| Formula | Space group | System | Method | Remark | Result |
|---|---|---|---|---|---|
| ZnGeO3 | Pnma | Cu substituting for Zn, 1 in 8 | DFT (PBEsol) | - | theoretical widest gap near the Fermi level 0.527 eV; theoretical gap between filled and empty levels 0.527 eV |
| ordered Zr0.5Ti1.5N | Amm2 | neutral Ti antisite on the Zr site, 24-atom cell, from the pure elements | AM05 | doubtful: it includes the strain energy of another functional's geometry | formation energy 0.01 eV |